Calculated properties

Compound & Space group & Case & Theory & Result \\
\hline
monoclinic LaBi$_3$In$_4$O$_{12}$ & Pm, no. 6 & - & HSE06 & average distance from Bi to its 8 nearest neighbors 2.609 angstrom; average distance from La to its 8 nearest neighbors 2.577 angstrom \\
rhombohedral tetraarsenic triselenide & R-3m, no. 166 & - & rVV10 & lattice parameter a 3.866 angstrom; c 38.99 angstrom \\
Zn4SSeTe2 & Pmm2 & neutral Te-on-Zn antisite (next to 2 Se and 2 Te), 32-atom cell & HSE06 & mean radial shift ⟨Δr⟩ of the defect's first neighbours (negative if inward) 0.264 angstrom; maximum host-atom displacement 0.570 angstrom \\
SrPdP & I41md & O substituting for P, 1 in 10 & HISS & D(E) averaged from about 0.4 eV below to about 0.4 eV above E$_F$ 0.293 states/eV per atom \\
rhombohedral Ta$_3$Mo$_4$ & R-3m, no. 166 & - & PET-OMat-S (machine-learned potential) & V/N 16.7 Å^3/atom \\
La5Co2Ge & Fmmm & neutral La vacancy (14-fold site), 32-atom cell, from the pure elements & PBEsol & formation enthalpy 1.07 eV \\
rhombohedral KMg$_2$Cd$_2$As$_3$ & R-3m, no. 166 & - & r²SCAN & formation energy per atom -0.60 eV/atom \\
monoclinic Li$_8$Ba$_2$Bi$_3$Sb & Pm, no. 6 & - & PET-OMAD-S+D3(BJ) (machine-learned potential) & S-wave velocity of the polycrystalline material 2.046 km s⁻¹; θ$_D$^el 235.8 K \\